First-principles data

Al4GaN2P3 (I-4m2) / TASK / computed band gap Eg 0.65 eV
NiPdGe2 (P4mm), on the lattice of PdNiSi2 / LDA / computed band gap Eg 0.00 eV
MgCaRb2Sb2 (P-4m2) / DD-RSH-CAM / computed band gap Eg 1.91 eV
Mo3TiSSe7 (Cm) / r2SCAN+D3(BJ) / computed band gap Eg 0.00 eV